DFT results

B2 ScZn (#221); PBEsol; bulk elastic modulus: 84 GPa
olivine-type CaCoGeO₄; Boltzmann equation in r²SCAN+U (remark: without scattering by spins); r2SCAN+U Boltzmann-transport phonon thermal conductivity anisotropy factor (highest/lowest direction) at room temperature: 1.78; lowest directional κL at room temperature (r2SCAN+U, phonon BTE): 4.30 W/m-K; average lattice thermal conductivity at room temperature (r2SCAN+U): 6.13 W/m-K
Sr₃YIr₈ (#115); r²SCAN; modulus of rigidity: 62 GPa; modulus of elasticity in tension: 165 GPa
MgInGaO₄ (#160); DD-r²SCANH with spin-orbit coupling; DD-r²SCANH Eg(min. direct) − Eg(fundamental): 0.16 eV